Calculated properties

At the r2SCAN level, MgSc3ZrN5 [Cm] shows a B0 of 207 GPa.